We ran r2SCAN+D3(BJ) on HfTi2S3Se2Te (Cm) and found that its atomic volume is 22.6 Å³ per atom. When RhPdAg4 (Pmmm) is calculated with SevenNet-0 (machine-learned potential) (remark: without LO-TO splitting), the top zone-centre optical mode is 181 cm⁻¹. When MgHg₂Zn₃Te₆ (P3m1) is calculated with r2SCAN meta-GGA, the calculated bandgap energy is 0.73 eV. We ran DFT (PBEsol) on Al₂B₂NAs₃ (Cm) and found that its E_f is -0.11 eV atom⁻¹. We ran BEEF-vdW on RuTaCN (Amm2) and found that its calculated bandgap energy is 0.00 eV. We ran G0W0+BSE on hydrogen bromide phase III (Cmc2₁) (at p = 1.5 GPa) and found that its ground-state direct-exciton binding energy is 0.804 eV, its optical gap (lowest bright exciton) is 6.249 eV and its refractive index at λ = 589 nm from the Bethe–Salpeter equation is 1.855. We ran r2SCAN meta-GGA on CdBr₃ (C2) (remark: doubtful: it relaxed to a cell whose proportions differ from the given one's by over 8%) and found that its calculated bandgap energy is 2.50 eV. When MnRh₂Ga (Fm-3m) (-0.75% axial strain in the [001] direction) is calculated with DFT (PBEsol), the calculated bandgap energy is 0.00 eV. We ran DFT (PBEsol) on Ga2NSb (Pmc21) (at 6 GPa) (remark: without LO-TO splitting) and found that its top zone-centre optical mode is 600 cm⁻¹. We ran r2SCAN meta-GGA on NaCuSe (Cmcm) (at p = 6 GPa) (remark: without LO-TO splitting) and found that its top zone-centre optical mode is 327 cm⁻¹. We ran optPBE-vdW on TaNiAl (Imma) (cell parameters taken from TaAgAl) and found that its density of states within about 0.2 eV of the Fermi energy is 1.223 states/eV per atom. We ran r2SCAN+D3(BJ) on CdPSeO₂ (C2/m) and found that its atomic volume is 18.3 Å³ per atom.